Computed values

| compound | symmetry | system | lab value | method | remark | result |
|---|---|---|---|---|---|---|
| C8H6N2O2Te4 | P-1, triclinic | - | - | BEEF-vdW | doubtful: the gap is so narrow that the bands may be crossed or inverted | theoretical minimum direct band gap 0.197 eV |
| Cu2ZnSnS2Se2 | C2 | - | - | HSE06 | - | theoretical minimum direct band gap 0.915 eV |
| tetragonal BaMoO4 | - | - | optical gap 4.3 eV (scheelite, powder, solid-state synthesis at 900 C, crystallite size 154 nm, UV-Vis absorption) | GW (G0W0 from HSE06) | - | theoretical minimum direct band gap 6.955 eV |
| RbMg4P3 | R-3m, rhombohedral | - | - | B3PW91 | - | theoretical minimum direct band gap 2.541 eV |
| SeBr3 | Cm, monoclinic | - | - | HSE06+D3 | - | theoretical minimum direct band gap 2.320 eV |
| W4S4Te3Se | Cm | - | - | HSE06+D3(BJ) | - | theoretical minimum direct band gap 0.477 eV |
| Na2Li2SrP2 | R-3m, rhombohedral | - | - | GGA-PBEsol | - | theoretical minimum direct band gap 1.180 eV |
| AgCNSe | Pnnm, orthorhombic | (010)-plane biaxial strain: -2.4% | - | HSE06 | - | theoretical minimum direct band gap 3.143 eV |
| Sc2MgGeO5 | P3m1 | - | - | HSE06 | - | theoretical minimum direct band gap 3.493 eV; median optical excitation energy 7.760 eV |
| C6H17SbN2O5 | P-1, triclinic | - | - | ωB97X | - | theoretical minimum direct band gap 9.112 eV |
| Cu3N | Pm-3m | +5.4% shear strain between [001] and [110] | Cu3N (Pm-3m): smallest direct gap 1.79 eV (direct Tauc gap, N-rich film sputtered in pure N2 at 3.5 Pa, surface oxidised, transmission) | M06 | - | theoretical minimum direct band gap 2.224 eV |
| Mg3WN4 | C2/m, monoclinic | (001)-plane biaxial strain: +1% | - | RS-DDH | - | theoretical minimum direct band gap 4.161 eV |